First-principles data

formula & symmetry & case & functional & remark & result \\
\hline
Co4Ti3Al & Im-3m, #229 & cell parameters taken from Co4Ti3Fe & optB88-vdW & - & average DOS within approximately ±0.2 eV of the Fermi level 0.925 states/eV per atom; degree of spin polarisation around EF 20.22 %; largest atomic spin magnetic moment 0.498 Bohr magnetons \\
BaAuCdGe2 & I-4m2 & - & DFT-PBEsol & - & electrical resistivity at 300 K 24.7 uOhm cm \\
AgInC4N4 & P-43m, #215 & - & DD-RSH-CAM & - & calculated E_gap 9.18 eV \\
Zr2SiGeO8 & I-4m2, #119 & - & DFT-r2SCAN & - & Voigt–Reuss–Hill shear modulus 98.00 GPa; Young's modulus E in the Hill approximation 255.9 GPa; Γ-point frequency of the computational cell's topmost phonon branch 976.1 cm⁻¹; enthalpy of mixing ΔH_mix from the I41/amd end members ZrSiO4 and ZrGeO4 6.471 meV atom⁻¹; polycrystalline Poisson's ratio ν (Hill average) 0.305; longitudinal wave velocity of the polycrystalline aggregate 8.369 km s⁻¹ \\
CuAu-ordered GaAlAs2 & P-4m2 & at 2 GPa & GFN1-xTB (tight binding) & - & volume 22.1 Å³/atom \\
InGa2Al3As4Sb2 & Cm, #8 & - & DFT-r2SCAN & without LO-TO splitting & maximum zone-center phonon frequency (no LO-TO splitting) 357 cm⁻¹ \\
Li4CuNBrCl & Imm2, #44 & biaxial ε∥ = +0.5%, (010) plane & DFT-r2SCAN & - & εs 9.0 \\
Zr3W2AlC2 & P3m1, #156 & - & DFT-PBEsol & - & volume 15.6 Å³/atom \\